formula, space group, case, functional, remark, "classical barrier to electron trapping by the defect in charge state 0, from configuration-coordinate curves [eV]", Marcus barrier height for electron trapping at the defect with charge 0 [eV]
monoclinic ZrO2, P21/c, "N on O's site, on the O site with 3 Zr neighbours at a mean 2.09 Å, net spin 1 μB at charge 0 and 0 μB at charge -1, in a metastable form at charge -1", DD-r²SCAN, "one charge is never the lowest (negative U); such barriers missed their lab check, and real ones can be far lower", 1.27, 1.12